According to r²SCAN+rVV10, Al4ZnS7 (Pmn21) has a mean Bader atomic volume of zinc of 16.2 Å^3, a mean Bader atomic volume of aluminum of 5.2 Å^3 and a mean Bader atomic volume of sulfur of 33.7 Å^3.

According to DFT-r2SCAN, Pd6HfMg (P4/mmm) has a mean Bader atomic volume of magnesium of 5.5 Å^3, a mean Bader atomic volume of hafnium of 12.2 Å^3 and a mean Bader atomic volume of palladium of 17.7 Å^3.

At the r²SCAN+rVV10 level, Mg5SrBr12 (C2/m) shows a mean Bader atomic volume of strontium of 18.4 Å^3, a mean Bader atomic volume of magnesium of 6.0 Å^3 and a mean Bader atomic volume of bromine of 38.0 Å^3.

According to DFT-r2SCAN, ordered LaIn0.5Ga0.5 (Fm-3m) has a mean Bader atomic volume of lanthanum of 25.7 Å^3, a mean Bader atomic volume of indium of 34.1 Å^3 and a mean Bader atomic volume of gallium of 30.7 Å^3.

At the r²SCAN+rVV10 level, antifluorite IrK2Br6 shows a mean Bader atomic volume of potassium of 22.1 Å^3, a mean Bader atomic volume of iridium of 15.7 Å^3 and a mean Bader atomic volume of bromine of 33.8 Å^3.

At the r²SCAN+U+rVV10 level, C12H24Ca2N6NiO24 (P-1) shows a mean Bader atomic volume of calcium of 11.5 Å^3, a mean Bader atomic volume of nickel of 8.9 Å^3, a mean Bader atomic volume of carbon of 7.1 Å^3, a mean Bader atomic volume of oxygen of 16.5 Å^3, a mean Bader atomic volume of nitrogen of 10.7 Å^3 and a mean Bader atomic volume of hydrogen of 2.5 Å^3.

At the r²SCAN+rVV10 level, TlBa3Br (P21/m) shows a mean Bader atomic volume of barium of 38.0 Å^3, a mean Bader atomic volume of thallium of 64.2 Å^3 and a mean Bader atomic volume of bromine of 39.3 Å^3.

According to r²SCAN+rVV10, FrLi2I3 (P-4m2) has a mean Bader atomic volume of francium of 43.3 Å^3, a mean Bader atomic volume of lithium of 4.2 Å^3 and a mean Bader atomic volume of iodine of 57.9 Å^3.

According to r²SCAN+rVV10, Bi3P (R3m) has a mean Bader atomic volume of bismuth of 31.7 Å^3 and a mean Bader atomic volume of phosphorus of 26.4 Å^3.

According to r²SCAN+rVV10, monoclinic InSe (C2/m) has a mean Bader atomic volume of indium of 22.7 Å^3 and a mean Bader atomic volume of selenium of 30.6 Å^3.

At the DFT-r2SCAN level, FeNi2Au (Pmmm) shows a mean Bader atomic volume of iron of 10.5 Å^3, a mean Bader atomic volume of nickel of 11.4 Å^3 and a mean Bader atomic volume of gold of 17.7 Å^3.

At the DFT-r2SCAN level, Ga6Ir4Ca (I-42m) shows a mean Bader atomic volume of calcium of 13.6 Å^3, a mean Bader atomic volume of iridium of 22.8 Å^3 and a mean Bader atomic volume of gallium of 15.6 Å^3.

According to DFT-r2SCAN, Sb7O5F11 (C2) has a mean Bader atomic volume of antimony of 19.6 Å^3, a mean Bader atomic volume of oxygen of 13.3 Å^3 and a mean Bader atomic volume of fluorine of 14.9 Å^3.

At the DFT-r2SCAN level, AuCoTa (I4mm) shows a mean Bader atomic volume of tantalum of 13.4 Å^3, a mean Bader atomic volume of cobalt of 12.8 Å^3 and a mean Bader atomic volume of gold of 19.3 Å^3.

At the r²SCAN+rVV10 level, C12H8CuIN4 (P-1) shows a mean Bader atomic volume of copper of 14.2 Å^3, a mean Bader atomic volume of carbon of 10.2 Å^3, a mean Bader atomic volume of nitrogen of 17.7 Å^3, a mean Bader atomic volume of hydrogen of 6.0 Å^3 and a mean Bader atomic volume of iodine of 48.0 Å^3.

At the r²SCAN+rVV10 level, Ba8Sb5S (I-4) shows a mean Bader atomic volume of barium of 30.2 Å^3, a mean Bader atomic volume of antimony of 53.6 Å^3 and a mean Bader atomic volume of sulfur of 40.4 Å^3.

According to DFT-r2SCAN, In2Zn2La3 (C2/m) has a mean Bader atomic volume of lanthanum of 27.2 Å^3, a mean Bader atomic volume of zinc of 23.4 Å^3 and a mean Bader atomic volume of indium of 35.5 Å^3.

At the r²SCAN+rVV10 level, C8H12Cl2N2O2 (P-1) shows a mean Bader atomic volume of carbon of 7.4 Å^3, a mean Bader atomic volume of hydrogen of 5.9 Å^3, a mean Bader atomic volume of oxygen of 17.1 Å^3, a mean Bader atomic volume of nitrogen of 11.3 Å^3 and a mean Bader atomic volume of chlorine of 29.8 Å^3.

At the DFT-r2SCAN level, Pd3Au3In (R-3m) shows a mean Bader atomic volume of palladium of 16.2 Å^3, a mean Bader atomic volume of gold of 20.6 Å^3 and a mean Bader atomic volume of indium of 16.9 Å^3.

At the DFT-r2SCAN level, Pt5GaAl2 (Pbam) shows a mean Bader atomic volume of platinum of 19.3 Å^3, a mean Bader atomic volume of gallium of 10.1 Å^3 and a mean Bader atomic volume of aluminum of 5.1 Å^3.

According to DFT-r2SCAN, RuTiP (Pnma) has a mean Bader atomic volume of titanium of 9.7 Å^3, a mean Bader atomic volume of ruthenium of 16.1 Å^3 and a mean Bader atomic volume of phosphorus of 15.3 Å^3.

At the DFT-r2SCAN level, Li8Be5B6O18 (P-1) shows a mean Bader atomic volume of lithium of 3.0 Å^3, a mean Bader atomic volume of beryllium of 1.4 Å^3, a mean Bader atomic volume of boron of 1.5 Å^3 and a mean Bader atomic volume of oxygen of 15.1 Å^3.

At the DFT-r2SCAN level, Pt4Pd8Y (I4/mmm) shows a mean Bader atomic volume of yttrium of 15.2 Å^3, a mean Bader atomic volume of palladium of 16.4 Å^3 and a mean Bader atomic volume of platinum of 17.1 Å^3.

According to r²SCAN+rVV10, InSrKCl6 (P-31c) has a mean Bader atomic volume of potassium of 21.7 Å^3, a mean Bader atomic volume of strontium of 19.2 Å^3, a mean Bader atomic volume of indium of 13.5 Å^3 and a mean Bader atomic volume of chlorine of 35.7 Å^3.

According to DFT-r2SCAN, Ba4NaB3N6 (Im-3m) has a mean Bader atomic volume of sodium of 8.4 Å^3, a mean Bader atomic volume of barium of 25.2 Å^3, a mean Bader atomic volume of boron of 4.0 Å^3 and a mean Bader atomic volume of nitrogen of 21.1 Å^3.

According to DFT-r2SCAN, HfSc3P4 (Cmmm) has a mean Bader atomic volume of scandium of 10.5 Å^3, a mean Bader atomic volume of hafnium of 13.2 Å^3 and a mean Bader atomic volume of phosphorus of 25.8 Å^3.

At the r²SCAN+U level, TaMnCa2O6 (P21/c) shows a mean Bader atomic volume of calcium of 11.4 Å^3, a mean Bader atomic volume of manganese of 7.7 Å^3, a mean Bader atomic volume of tantalum of 8.8 Å^3 and a mean Bader atomic volume of oxygen of 12.9 Å^3.

At the DFT-r2SCAN level, Zr6O (P-31m) shows a mean Bader atomic volume of zirconium of 22.1 Å^3 and a mean Bader atomic volume of oxygen of 10.4 Å^3.

According to r²SCAN+U, NiZnAg2F6 (P-1) has a mean Bader atomic volume of silver of 17.9 Å^3, a mean Bader atomic volume of zinc of 8.2 Å^3, a mean Bader atomic volume of nickel of 8.4 Å^3 and a mean Bader atomic volume of fluorine of 11.7 Å^3.

At the DFT-r2SCAN level, Fe3Ni13 (Amm2) shows a mean Bader atomic volume of iron of 10.3 Å^3 and a mean Bader atomic volume of nickel of 10.9 Å^3.

At the DFT-r2SCAN level, AlPd4Sc2La (R-3m) shows a mean Bader atomic volume of lanthanum of 23.3 Å^3, a mean Bader atomic volume of scandium of 11.1 Å^3, a mean Bader atomic volume of palladium of 25.3 Å^3 and a mean Bader atomic volume of aluminum of 8.8 Å^3.

At the r²SCAN+rVV10 level, C6H6CuIN2O (P21/c) shows a mean Bader atomic volume of copper of 14.1 Å^3, a mean Bader atomic volume of carbon of 9.8 Å^3, a mean Bader atomic volume of oxygen of 19.2 Å^3, a mean Bader atomic volume of nitrogen of 15.9 Å^3, a mean Bader atomic volume of hydrogen of 5.3 Å^3 and a mean Bader atomic volume of iodine of 42.2 Å^3.